DFT results

inward oxygen diffusion at ZrSi₂(021) (Si-terminated), c < a < b, 9.8 O nm⁻² adsorbed layer with 6 atoms per cell, most weakly bound atom from its lowest-energy site on the surface to its lowest-energy site at depth 0 to 2.58 Å, other atoms of the layer left on the surface by r²SCAN+rVV10 on rescaled rev-vdW-DF2 geometries (remark: not checked against measurements; magnetic, but relaxed without spin) -> overall barrier (without zero-point energy) 0.94 eV
MgF₂(110) surface, ligand transfer F* + SnCl4 → Cl* + SnFCl3, which hands Cl to a top Mg atom (originally bonded to 5 F), 1.58 nm² slab cell by r²SCAN+rVV10 (remark: this method missed its lab check on barriers; a higher saddle may lie on the way; a lower path may exist; the product has a lower form; the saddle may be that of another motion) -> overall barrier (largest rise from any state to a later one, desorption included) 2.90 eV